Crystal & Symmetry & Theory & Permittivity at 633 nm (ε1) & Permittivity at 633 nm (ε2) \\
\hline
CaPd4Sb2 & P42/mnm & r²SCAN & -6.5 & 13 \\
HfGa2Ge & I4/mmm & r²SCAN & -0.21 & 36 \\
VRuRhAl & F-43m & r²SCAN & 14 & 34 \\
CSc2 & R-3m & r²SCAN & 2.3 & 11 \\
Pd4Zr3 & R-3 & r²SCAN & -1.4 & 15 \\
NiAs-type PV & - & r²SCAN & 2.2 & 18 \\
RuTa15 & Pm-3m & r²SCAN & -2.2 & 14 \\
GaIrTi2 & Cmmm & r²SCAN & 2.9 & 23 \\
CoIr2La8 & C2/m & r²SCAN & -7.0 & 20 \\
B4Co4HfZr & P4/mmm & r²SCAN & -0.15 & 25 \\
Al3CaGe & I4mm & r²SCAN & 4.1 & 24 \\
La3Ni2Si2 & Immm & r²SCAN & -0.32 & 17 \\
CaLa3N4 & Pm-3m & r²SCAN & 3.5 & 3.8 \\
Al3CuMg & P21/m & r²SCAN & -29 & 28 \\
LaS2Sc & R3m & r²SCAN & -3.3 & 3.9 \\
BGa2Ir2Sr & P4/mmm & r²SCAN & 5.4 & 17 \\
AlCuZn & P21/m & r²SCAN & -8.4 & 42 \\
SbSi2Te3Y6 & C2/m & r2SCAN+rVV10 & 6.7 & 11 \\
Pt3RhSn2 & Pmc21 & r²SCAN & -2.3 & 21 \\
CaCu2Sr & R3m & r2SCAN+rVV10 & -11 & 5.8 \\
As3Bi2Sn & I4/mmm & r2SCAN+rVV10 & -46 & 24 \\
Ti3InN & Cmcm & r²SCAN & 3.2 & 20 \\
AlIr2La2 & C2/c & r²SCAN & 0.61 & 18 \\
MoSi4Ti & C2/m & r²SCAN & 11 & 19 \\
Pd6Sb2Sn & P-62m & r²SCAN & -5.8 & 18 \\
AuNiRhZr & Pmmm & r²SCAN & 16 & 46 \\
Zr2PdPt & Pmn21 & r²SCAN & 0.09 & 21 \\
InRuScY & P4mm & r²SCAN & -0.49 & 20 \\
B2Ca2Rh5Zn & P4/mbm & r²SCAN & -1.7 & 15 \\
ScNb2Ga2 & P4/mbm & r²SCAN & 3.6 & 15 \\
InRh8Sb2 & Immm & r²SCAN & -11 & 27 \\
Al2Au4CuLa & R-3m & r²SCAN & -14 & 20 \\